[HISS] interstitial-type O defect near the interface of an orthorhombic Hf0.5Zr0.5O2(100) layer on non-crystalline Al2O3, 2.4 Å into the amorphous Al2O3 from interface 1, bonded to 4 Al at charge 0, bonded to 3 Al at charge -2, Fermi level at the VBM of orthorhombic Hf0.5Zr0.5O2, against O2 molecules (remark: one site in one model; not converged with the cell's size; not checked against measurements): formation energy of the -1 charge state = 4.34 eV, formation energy of the -2 charge state = 6.94 eV
[DFT-HSE06] alpha-quartz SiO2 (space group #154), Sn(Si)–Ge(Si) pair, net spin 0 μB at charge 0 and 1 μB at charge -1 (remark: the same atoms are lower as another defect): generalised configuration coordinate offset ΔQ between the 0 and -1 charge states = 5.72 amu^½ Å, maximum ionic displacement between the 0 and -1 charge states = 0.63 Å